Relaxed structures from a DFT study of N on P's site next to a vacancy of P in InP (F-43m)

They can include metastable forms, forms that only their symmetry keeps from distorting, and reference structures, such as a clean host or a free molecule. Many lattices were held, and may come from another functional. Learned potentials proposed many of the starting structures, and made any amorphous part.

A supercell with the defect (108 In, 1 N and 106 P atoms, net moment 1 μB), relaxed in HSE06:
215
Lattice="0 0 17.7201 0 17.7203 0 -17.7203 0 0" pbc="T T T"
In -14.764 2.916 0.039
In -2.981 2.946 0.032
In -8.871 2.959 0.007
In -11.824 5.91 0.006
In -5.903 5.903 0.005
In 0 5.904 0.007
In -14.786 8.885 0.012
In -8.852 8.863 0.009
In -2.944 8.874 0.014
In -11.813 11.811 0.007
In -5.877 11.849 0.014
In -8.86 14.772 0.009
In -0.018 11.912 0.06
In -14.749 14.74 0.057
In -11.849 17.71 0.05
In -2.914 15.095 0.271
P -4.374 1.394 1.489
P -10.342 1.47 1.487
P -13.297 4.418 1.492
P -7.362 4.405 1.484
P -1.471 4.416 1.478
P -16.248 7.385 1.482
P -10.333 7.38 1.486
P -4.422 7.383 1.481
P -13.3 10.351 1.49
P -7.368 10.351 1.48
P -1.469 10.359 1.489
P -10.337 13.288 1.483
P -4.395 13.343 1.484
P -7.373 16.241 1.478
P -16.218 1.393 1.579
P -16.281 13.394 1.575
P -13.337 16.245 1.553
In -2.791 17.339 2.603
In -5.863 2.903 2.94
In -11.844 2.909 2.967
In -0.041 2.903 2.966
In -14.786 5.896 2.96
In -8.853 5.887 2.956
In -2.948 5.899 2.955
In -11.822 8.86 2.958
In -5.892 8.871 2.958
In 0 8.869 2.958
In -14.779 11.845 2.961
In -8.867 11.804 2.96
In -2.908 11.88 2.963
In -5.914 14.747 2.976
In -11.813 14.756 2.964
In -8.856 17.706 2.953
In -17.535 15.095 3.158
In -14.897 17.52 3.172
P -1.453 1.226 4.27
P -13.339 1.421 4.438
P -7.37 1.462 4.422
P -16.26 4.394 4.421
P -10.35 4.405 4.425
P -4.388 4.378 4.422
P -13.299 7.373 4.43
P -7.37 7.376 4.43
P -1.472 7.38 4.428
P -16.243 10.345 4.433
P -10.362 10.349 4.442
P -4.4 10.368 4.42
P -7.398 13.277 4.443
P -13.347 13.353 4.447
P -1.39 13.38 4.397
P -10.339 16.243 4.437
P -4.363 16.222 4.362
N -16.16 16.267 4.507
In -17.537 17.551 5.72
In -2.884 2.802 5.796
In -14.897 14.943 5.781
In -5.853 17.697 5.849
In -11.811 0.003 5.918
In -14.767 2.942 5.914
In -8.849 2.945 5.899
In -11.812 5.9 5.903
In -5.875 5.878 5.89
In -0.002 5.888 5.899
In -14.773 8.859 5.905
In -8.862 8.861 5.903
In -2.945 8.869 5.9
In -17.718 11.843 5.896
In -5.899 11.812 5.907
In -11.853 11.85 5.906
In -8.863 14.767 5.913
In -2.934 14.752 5.894
P -16.251 1.412 7.318
P -4.4 1.449 7.35
P -1.484 4.363 7.32
P -16.233 13.354 7.327
P -1.402 16.24 7.307
P -10.327 1.478 7.383
P -13.291 4.425 7.382
P -7.37 4.423 7.373
P -16.251 7.374 7.379
P -10.337 7.38 7.381
P -4.416 7.376 7.371
P -13.3 10.341 7.383
P -7.378 10.332 7.384
P -1.466 10.348 7.375
P -10.345 13.292 7.388
P -4.42 13.29 7.379
P -13.324 16.249 7.351
P -7.353 16.245 7.355
In -17.717 2.909 8.807
In -5.879 2.936 8.831
In -2.934 5.875 8.822
In -14.778 11.853 8.824
In -11.846 14.768 8.84
In -0.002 14.765 8.848
In -8.842 17.712 8.844
In -2.897 17.699 8.804
In -14.766 0.004 8.852
In -11.809 2.952 8.858
In -14.771 5.902 8.858
In -8.851 5.903 8.853
In -11.816 8.863 8.858
In -5.896 8.853 8.856
In 0.001 8.864 8.857
In -8.857 11.814 8.86
In -2.948 11.813 8.858
In -5.897 14.768 8.854
P -13.294 1.479 10.334
P -7.369 1.475 10.323
P -1.468 1.466 10.322
P -16.258 4.406 10.312
P -10.334 4.432 10.336
P -4.42 4.425 10.321
P -13.298 7.386 10.337
P -7.378 7.382 10.334
P -1.482 7.38 10.329
P -10.339 10.338 10.34
P -4.422 10.335 10.339
P -16.244 10.36 10.322
P -13.303 13.295 10.341
P -7.375 13.293 10.337
P -1.472 13.292 10.335
P -16.243 16.242 10.33
P -10.343 16.24 10.315
P -4.401 16.252 10.309
In -11.813 -0.001 11.804
In -2.947 2.947 11.799
In -14.77 2.956 11.809
In -8.852 2.951 11.805
In -17.717 5.905 11.804
In -11.816 5.91 11.814
In -5.896 5.907 11.807
In -14.774 8.871 11.809
In -8.856 8.861 11.814
In -2.941 8.877 11.832
In -11.819 11.817 11.816
In -5.896 11.816 11.82
In -0.003 11.817 11.822
In -14.784 14.768 11.82
In -8.862 14.769 11.807
In -2.952 14.77 11.808
In -17.718 17.715 11.806
In -5.895 17.715 11.801
P -16.244 1.47 13.293
P -10.342 1.479 13.285
P -4.429 1.482 13.283
P -13.299 4.433 13.294
P -7.381 4.435 13.284
P -1.477 4.427 13.288
P -16.254 7.394 13.3
P -10.34 7.387 13.293
P -4.422 7.385 13.294
P -13.301 10.344 13.299
P -7.378 10.339 13.294
P -1.491 10.387 13.338
P -16.262 13.301 13.314
P -10.338 13.294 13.294
P -4.421 13.301 13.303
P -13.29 16.238 13.292
P -7.385 16.25 13.289
P -1.475 16.246 13.289
In -14.76 0.001 14.764
In -17.714 2.959 14.762
In -11.817 2.955 14.77
In -5.911 2.954 14.764
In -14.775 5.906 14.779
In -8.858 5.911 14.768
In -2.948 5.908 14.774
In -11.82 8.862 14.772
In -5.896 8.869 14.774
In -0.003 8.891 14.788
In -14.779 11.819 14.783
In -8.858 11.815 14.772
In -11.813 14.767 14.778
In -5.906 14.771 14.776
In -0.047 14.753 14.794
In -8.877 17.717 14.771
In -2.977 17.699 14.755
In -2.94 11.902 14.858
P -7.407 1.491 16.235
P -1.504 1.475 16.243
P -10.345 4.438 16.247
P -4.426 4.423 16.245
P -7.376 7.386 16.248
P -10.336 10.334 16.249
P -13.292 1.466 16.257
P -16.239 4.403 16.272
P -13.308 7.396 16.257
P -1.473 7.388 16.252
P -16.276 10.392 16.288
P -4.42 10.353 16.257
P -13.292 13.293 16.255
P -7.383 13.295 16.251
P -16.23 16.201 16.256
P -10.359 16.25 16.27
P -4.439 16.259 16.259
P -1.539 13.455 16.407
In -17.57 0.137 17.594
In -5.921 0.028 17.707
